Computed values

At the DFT (PBEsol) level, monoclinic Co₄Ga₂LaY₂ (No. 12) shows a near-Fermi-level density of states (DOS, window half-width ≈ 0.2 eV) of 0.912 states/eV per atom, a spin polarization near the Fermi level of -9.55 % and a largest single-site spin moment (m_max) of 0.480 μ_B.
At the TASK level, WO2 (I41/amd) shows a near-Fermi-level density of states (DOS, window half-width ≈ 0.2 eV) of 0.264 states/eV per atom.
According to DFT (PBEsol), hexagonal Ga₂Ni₂Pb (No. 194) (in the Pt₂PbGa₂ lattice) has a near-Fermi-level density of states (DOS, window half-width ≈ 0.2 eV) of 0.517 states/eV per atom, an arithmetic mean of the Voigt and Reuss shear moduli of 23.76 GPa, an E_Hill of 59.33 GPa, an elastic constant C11 of 63.59 GPa, an elastic constant C12 of 28.84 GPa and an elastic constant C13 of 26.90 GPa.
According to rev-vdW-DF2, HfSbS4 (C2/m) has a near-Fermi-level density of states (DOS, window half-width ≈ 0.2 eV) of 0.306 states/eV per atom.